{"formula": "TaNbC2", "sg": "Pm", "case": "on the lattice of TaNbN2", "xc": "r2SCAN+rVV10", "electronic density of states near the Fermi level (within about 0.4 eV) [states/eV per atom]": 0.443}
{"formula": "Pd2Ni6Ge7Si", "sg": "Pm", "case": "+0.5% biaxial strain in the (001) plane", "xc": "GGA-PBEsol", "electronic density of states near the Fermi level (within about 0.4 eV) [states/eV per atom]": 0.300, "strain energy per atom [meV per atom]": 0.443, "average in-plane stress (tensile positive) [GPa]": 1.183}
{"formula": "Co2MoHfSi2", "sg": "Pmc2_1", "case": "+1.5% biaxial (001) strain at constant perpendicular cell length", "xc": "WC", "electronic density of states near the Fermi level (within about 0.4 eV) [states/eV per atom]": 0.624}
{"formula": "Mn4Cu4PAs3", "sg": "Amm2", "case": "(001) in-plane biaxial strain of -2%", "xc": "GGA-PBEsol", "remark": "not the ground state", "electronic density of states near the Fermi level (within about 0.4 eV) [states/eV per atom]": 0.675, "degree of spin polarisation around EF [%]": -16.44, "largest atomic spin magnetic moment [μB]": 2.495, "strain energy per atom [meV per atom]": 4.628}
{"formula": "Ti3CN2", "sg": "C2/m", "case": "Immm order", "xc": "GGA-PBE", "electronic density of states near the Fermi level (within about 0.4 eV) [states/eV per atom]": 0.356}
{"formula": "ReV2TaS8", "sg": "P2/m", "case": "with the lattice vectors of TaW2ReS8", "xc": "r2SCAN+D3(BJ)", "electronic density of states near the Fermi level (within about 0.4 eV) [states/eV per atom]": 0.567}
{"formula": "W3TaSe8", "sg": "Pmm2", "case": "+3% biaxial (010) strain at constant perpendicular cell length", "xc": "PBE+D3(BJ)", "remark": "doubtful", "electronic density of states near the Fermi level (within about 0.4 eV) [states/eV per atom]": 0.250}
{"formula": "SnGeGaSb3S8", "sg": "Pm", "xc": "LDA", "electronic density of states near the Fermi level (within about 0.4 eV) [states/eV per atom]": 0.203}
{"formula": "Nb2MoReS8", "sg": "Pmm2", "case": "-1.6% uniaxial strain along [100]", "xc": "GFN1-xTB (tight binding)", "electronic density of states near the Fermi level (within about 0.4 eV) [states/eV per atom]": 0.351, "strain energy per atom [meV per atom]": 1.658, "uniaxial tensile stress (negative in compression) [GPa]": -2.206}
{"formula": "WNb2CN2", "sg": "Imm2", "xc": "GGA-PBE", "electronic density of states near the Fermi level (within about 0.4 eV) [states/eV per atom]": 0.133, "energy per atom referenced to the Amm2 atomic arrangement [meV per atom]": 5.594}
{"formula": "Nb3Ta2TiN6", "sg": "P3m1", "case": "(0001) in-plane biaxial strain of +1.6%", "xc": "GGA-PBEsol", "electronic density of states near the Fermi level (within about 0.4 eV) [states/eV per atom]": 0.315, "strain energy per atom [meV per atom]": 12.28, "average in-plane stress (tensile positive) [GPa]": 11.56}
{"formula": "NiS", "sg": "Cmc2_1", "case": "with the lattice vectors of MnS", "xc": "GGA-PBE", "electronic density of states near the Fermi level (within about 0.4 eV) [states/eV per atom]": 1.361}
{"formula": "ZnRu2La", "sg": "P6_3/mmc", "xc": "WC", "electronic density of states near the Fermi level (within about 0.4 eV) [states/eV per atom]": 1.076}
{"formula": "KTiH3", "sg": "Pm-3m", "case": "on the lattice of KVH3", "xc": "GGA-PBE", "remark": "doubtful", "electronic density of states near the Fermi level (within about 0.4 eV) [states/eV per atom]": 0.686}
{"formula": "SbVTe4", "sg": "Pmn2_1", "xc": "r2SCAN+rVV10", "electronic density of states near the Fermi level (within about 0.4 eV) [states/eV per atom]": 0.692}
{"formula": "GeSi11C2", "sg": "R3m", "case": "-2.4% biaxial strain in the (0001) plane", "xc": "TPSS", "electronic density of states near the Fermi level (within about 0.4 eV) [states/eV per atom]": 0.143}
{"formula": "MnCdTe2", "sg": "Pmmm", "case": "[010]–[100] shear strain: +2.4%", "xc": "GGA-PBEsol", "remark": "doubtful", "electronic density of states near the Fermi level (within about 0.4 eV) [states/eV per atom]": 0.235}
{"formula": "FeCl2", "sg": "C2/m", "xc": "LDA", "remark": "not the ground state; doubtful", "electronic density of states near the Fermi level (within about 0.4 eV) [states/eV per atom]": 1.120}
{"formula": "Ruddlesden-Popper Mn2Sr3O7", "xc": "GGA-PBEsol", "remark": "doubtful", "electronic density of states near the Fermi level (within about 0.4 eV) [states/eV per atom]": 0.163, "degree of spin polarisation around EF [%]": 84.91}
{"formula": "Ba4BiAs", "sg": "Cmcm", "case": "+0.75% biaxial strain in the (100) plane", "xc": "GGA-PBE", "electronic density of states near the Fermi level (within about 0.4 eV) [states/eV per atom]": 0.611, "strain energy per atom [meV per atom]": 0.713, "average in-plane stress (tensile positive) [GPa]": 0.436}
{"formula": "Ni2Co5Fe7", "sg": "P2/m", "case": "+1% [001] uniaxial strain", "xc": "GGA-PBEsol", "electronic density of states near the Fermi level (within about 0.4 eV) [states/eV per atom]": 0.889, "degree of spin polarisation around EF [%]": -63.66, "largest atomic spin magnetic moment [μB]": 2.684, "strain energy per atom [meV per atom]": 0.245, "uniaxial tensile stress (negative in compression) [GPa]": 0.815}
{"formula": "Ta4WMo3N8", "sg": "C2/m", "case": "+1.5% biaxial strain in the (010) plane", "xc": "LDA", "electronic density of states near the Fermi level (within about 0.4 eV) [states/eV per atom]": 0.418}
{"formula": "ZrHf3Se3STe4", "sg": "Cm", "xc": "LDA", "electronic density of states near the Fermi level (within about 0.4 eV) [states/eV per atom]": 0.235}
{"formula": "klockmannite CuSe", "sg": "P6_3/mmc", "case": "+1.6% [0001] uniaxial strain", "xc": "optB88-vdW", "electronic density of states near the Fermi level (within about 0.4 eV) [states/eV per atom]": 0.326}
{"formula": "W3TaS7Se", "sg": "P3m1", "xc": "PBE+D3(BJ)", "electronic density of states near the Fermi level (within about 0.4 eV) [states/eV per atom]": 0.176}
{"formula": "Ru4IrCu3Al6", "sg": "Amm2", "xc": "r²SCAN", "electronic density of states near the Fermi level (within about 0.4 eV) [states/eV per atom]": 0.450}
{"formula": "Ni2Co3Si10", "sg": "C2/m", "case": "[010]–[001] shear strain: +1.5%", "xc": "GGA-PBE", "electronic density of states near the Fermi level (within about 0.4 eV) [states/eV per atom]": 0.207}
{"formula": "Sn2VMoSe8", "sg": "Pm", "case": "(001) in-plane biaxial strain of -0.8%", "xc": "LDA", "electronic density of states near the Fermi level (within about 0.4 eV) [states/eV per atom]": 0.407}
{"formula": "In4AuCu7", "sg": "P-6m2", "case": "at a pressure of 8 GPa", "xc": "GGA-PBEsol", "electronic density of states near the Fermi level (within about 0.4 eV) [states/eV per atom]": 0.200}
{"formula": "Ni2CoRuSi8", "sg": "Cm", "xc": "GGA-PBEsol", "electronic density of states near the Fermi level (within about 0.4 eV) [states/eV per atom]": 0.270}
{"formula": "Ni2Co2Ti3Si5", "sg": "Pmm2", "xc": "GGA-PBE", "electronic density of states near the Fermi level (within about 0.4 eV) [states/eV per atom]": 0.397}
{"formula": "ordered Ta0.5Nb0.5W", "sg": "P2/m", "xc": "SCAN", "electronic density of states near the Fermi level (within about 0.4 eV) [states/eV per atom]": 0.698}